* 4H-silicon carbide, (C_i–Mg_Si) defect complex, polytype 4H, defect charge 0, positions: Si (4-fold C coordination, 1.88-1.89 Å) and C (4-fold Si coordination, 1.88-1.90 Å): r2SCAN (remark: such values missed their lab check) initial-state C 1s BE shift vs. pristine bulk (one atom, 3.8 Å from defect center) 0.37 eV, initial-state contribution to the Si 2p XPS binding-energy shift from the pristine crystal, averaged over 2 atoms 3.9 Å from the defect centre -0.24 eV, initial-state C 1s BE shift vs. pristine bulk (one atom, 3.9 Å from defect center) 0.32 eV
* cubic diamond (carbon), (Sn_C–O_C) defect complex, charge state -2: r2SCAN (remark: such values missed their lab check) initial-state C 1s BE shift vs. pristine bulk (one atom, 2.6 Å from defect center) -1.73 eV, initial-state C 1s core-level binding energy shift relative to pristine bulk for an atom 2.7 Å from the defect center (3rd highest value among 3 inequivalent site types at that distance) -3.14 eV, initial-state C 1s core-level shift (ΔBE) from pristine bulk for one atom in the shell 2.7 Å from the defect center, ranked 2nd of the shell's 3 site classes by decreasing value -1.70 eV, initial-state ΔEB(C 1s), defective minus perfect crystal, for a single atom 2.7 Å from the defect centre (highest signed value of 3 site types there) -1.64 eV, initial-state C 1s core-level binding energy shift relative to pristine bulk for an atom 2.8 Å from the defect center (3rd highest value among 3 inequivalent site types at that distance) -1.85 eV, initial-state C 1s core-level shift (ΔBE) from pristine bulk for one atom in the shell 2.8 Å from the defect center, ranked 2nd of the shell's 3 site classes by decreasing value -1.79 eV